Crystal; Symmetry; Method; Result
α-K2ZnBr4; -; HSE; theoretical min. direct gap 4.95 eV
orthorhombic SnGe3O8; Immm; HSE; "theoretical min. direct gap 3.37 eV; theoretical band gap including spin-orbit coupling 3.37 eV; crystallographic density D_x 6.45 g/cm3; energy relative to competing phases 42 meV atom⁻¹"
monoclinic Be2Ge2AsP3; C2; HSE; "theoretical min. direct gap 1.80 eV; theoretical band gap including spin-orbit coupling 1.41 eV; crystallographic density D_x 3.83 g/cm3; energy relative to competing phases 4 meV atom⁻¹"
NiSnF4; P-1; r2SCAN+U; theoretical min. direct gap 3.57 eV